{"formula": "clean (0001) face of Al2O3 in the alpha phase", "case": "C atom (in CH3; bonded to 3 H, and to Al of the surface) of reacted AlHMe2 (split into CH3Al (on O), H (on Al) and CH3 (on Al)), coverage 0.73 per nm²", "xc": "HSE06 ΔSCF on r2SCAN+rVV10 geometries", "remark": "its lab check passed, but had no case like this; other products may be lower", "binding energy Eb of the carbon 1s level with respect to the vacuum level of the surface without adsorbates (calibrated to one measured line) [eV]": 287.66}
{"formula": "gaseous N,N'-dimethylacetamidine (HMe-amd)", "case": "C atom (bonded to 2 N and C), isolated molecule", "xc": "PBEsol ΔSCF on r2SCAN+rVV10 geometries", "vacuum-referenced C 1s core-level binding energy calibrated against one experimental peak [eV]": 292.05, "C 1s chemical shift referenced to the carbon atom bonded to 4 H in the free CH4 molecule [eV]": 1.21}
{"formula": "gaseous tris(dimethylamino)arsine (As(NMe2)3)", "case": "C atom (bonded to 3 H and N; one of 6 alike), isolated molecule", "xc": "PBEsol ΔSCF on r2SCAN+rVV10 geometries", "remark": "its lab check passed, but lacked some of these elements", "vacuum-referenced C 1s core-level binding energy calibrated against one experimental peak [eV]": 290.88, "C 1s chemical shift referenced to the carbon atom bonded to 4 H in the free CH4 molecule [eV]": 0.04}
{"formula": "Ir(111), with a quarter layer of O in fcc hollows (2×2)", "case": "C atom (in CH3Ga; bonded to 3 H and Ga) of reacted GaMe3 (split into CH3Ga (on Ir) and 2 × CH3 (on Ir)), coverage 0.98 per nm²", "xc": "r2SCAN ΔSCF on r2SCAN+rVV10 geometries", "remark": "its lab check passed, but had no case like this; other products may be lower", "Fermi-referenced C 1s XPS binding energy calibrated to a single measured peak [eV]": 283.68}
{"formula": "gaseous benzenethiol (PhSH)", "case": "C atom (bonded to H and 2 C; C-C 1.39 Å; the lower in binding energy of 2 such), isolated molecule", "xc": "HSE06 ΔSCF on r2SCAN+rVV10 geometries", "vacuum-referenced C 1s core-level binding energy calibrated against one experimental peak [eV]": 290.15, "C 1s chemical shift referenced to the carbon atom bonded to 4 H in the free CH4 molecule [eV]": -0.69}
{"formula": "(101) surface of α-cristobalite SiO2 with a single-silanol density of 4.9 nm⁻²", "case": "C atom (in C6H19HfN4; bonded to 3 H and N; one of 2 alike) of the adsorbed product of the step O-Hf(NEtMe)3* + N2H4 → O-Hf(NEtMe)2(NHNH2)* + HNEtMe (earlier: Hf(NEtMe)4 binds at O-H and loses NEtMe as HNEtMe), coverage 0.61 per nm²", "xc": "HSE06 ΔSCF on r2SCAN+rVV10 geometries", "remark": "its lab check passed, but had no case like this; the product may have lower forms", "binding energy Eb of the carbon 1s level with respect to the vacuum level of the surface without adsorbates (calibrated to one measured line) [eV]": 290.90}
{"formula": "bare Cu(111)", "case": "C atom (in C3H7Cl2Si; bonded to 2 H and 2 C) of reacted Si(nPr)Cl3 (split into C3H7Cl2Si (on Cu) and Cl (on Cu)), coverage 1.14 per nm²", "xc": "r2SCAN ΔSCF on r2SCAN+rVV10 geometries", "remark": "its lab check passed, but had no case like this; other products may be lower", "Fermi-referenced C 1s XPS binding energy calibrated to a single measured peak [eV]": 284.32}
{"formula": "gaseous bis(cyclopentadienyl)dimethylhafnium (HfCp2Me2)", "case": "C atom (bonded to H, 2 C and Hf; one of 10 alike), isolated molecule", "xc": "RPBE ΔSCF on r2SCAN+rVV10 geometries", "remark": "its lab check passed, but lacked some of these elements", "vacuum-referenced C 1s core-level binding energy calibrated against one experimental peak [eV]": 290.07, "C 1s chemical shift referenced to the carbon atom bonded to 4 H in the free CH4 molecule [eV]": -0.77}
{"formula": "bare Si(100), with buckled dimers (p(2×2))", "case": "C atom (bonded to H and 2 C; one of 3 alike) of intact adsorbed pyridine, coverage 0.85 per nm²", "xc": "PBEsol ΔSCF on r2SCAN+rVV10 geometries", "remark": "less sure, as electrons probably drifted into a level that the hole pulls down", "binding energy Eb of the carbon 1s level with respect to the vacuum level of the surface without adsorbates (calibrated to one measured line) [eV]": 290.43}
{"formula": "hydroxylated monoclinic ZrO2(-111), with 4.5 bridging OH per nm²", "case": "C atom (in C2H5S; bonded to 3 H and C) of reacted EtSH (split into C2H5S (on Zr) and H (on O)), coverage 0.75 per nm²", "xc": "PBEsol ΔSCF on r2SCAN+rVV10 geometries", "remark": "its lab check passed, but had no case like this; other products may be lower", "binding energy Eb of the carbon 1s level with respect to the vacuum level of the surface without adsorbates (calibrated to one measured line) [eV]": 289.28}
{"formula": "bare Rh(111)", "case": "C atom (in C4H10AlO; bonded to H, O and 2 C) of reacted AlMe2(OiPr) (split into C4H10AlO (on Rh) and CH3 (on Rh)), coverage 1.01 per nm²", "xc": "RPBE ΔSCF on r2SCAN+rVV10 geometries", "remark": "its lab check passed, but had no case like this; other products may be lower", "Fermi-referenced C 1s XPS binding energy calibrated to a single measured peak [eV]": 286.14}
{"formula": "gaseous pentaethoxoniobium (Nb(OEt)5)", "case": "C atom (bonded to 2 H, O and C; one of 5 alike), isolated molecule", "xc": "RPBE ΔSCF on r2SCAN+rVV10 geometries", "remark": "its lab check passed, but lacked some of these elements", "vacuum-referenced C 1s core-level binding energy calibrated against one experimental peak [eV]": 291.51, "C 1s chemical shift referenced to the carbon atom bonded to 4 H in the free CH4 molecule [eV]": 0.67}